Calculated properties

monoclinic HfO2 in P2_1/c, La_Hf–V_O center, O sublattice position coordinated by 3 Hf atoms, mean separation 2.08 Å, total spin magnetization 0 μB (charge state -1), 1 μB (charge state -2); DD-r²SCAN (remark: such barriers missed their lab check, and real ones can be far lower); classical e⁻ capture barrier (CCD curve crossing, q_initial = -1): 0.01 eV; Marcus barrier height for electron trapping at the defect with charge -1: 0.02 eV
α-quartz SiO2 in P3_221, Te_O defect, total magnetic moment 2 μB for q = +2 and 1 μB for q = +1, metastable configuration at q = +2; DFT-r2SCAN (remark: the carrier changes its orbital on the way; one vibration describes it poorly; such barriers missed their lab check, and real ones can be far lower); classical hole capture barrier at charge +1 from the configuration coordinate diagram: 0.53 eV